First-principles data

Formula  Space group  Theory  Remark  Compression modulus [GPa]
InGa5As6  No. 157  GFN1-xTB (tight binding)  -  59
LiTaOsPb  No. 216  DFT-PBEsol  -  175
MgScIrRh  No. 216  PET-OMAD-S (machine-learned potential)  -  146
Ti2MoAl3  No. 65  PET-MAD-S 1.6 (machine-learned potential)  -  121
TiSeHI  No. 160  PET-OMat-S+D3(BJ) (machine-learned potential)  -  55
InB3As2Sb2  No. 115  hybrid DFT (HSE06)  -  97
TeAsBr  No. 156  HSE06+D3(BJ)  -  35
K5PS  No. 123  DFT-PBEsol  -  19
Sr4Ag  No. 221  PET-OMat-S (machine-learned potential)  -  16
Mo8FeW  No. 2  DFT-PBEsol  not the ground state  271
TiV2SiC4  P3m1  DFT-PBEsol  -  205
CaY2GeO6  No. 148  DFT-PBEsol  -  120
Gd2Ni2Si5Ge  No. 38  PET-OMat-S (machine-learned potential)  -  105
AgHg2GaS4  No. 121  PET-OMat-S (machine-learned potential)  -  54
TaW7  No. 123  GFN1-xTB (tight binding)  -  322
Ca3Zn2Ga  No. 123  PET-OMAD-S (machine-learned potential)  -  38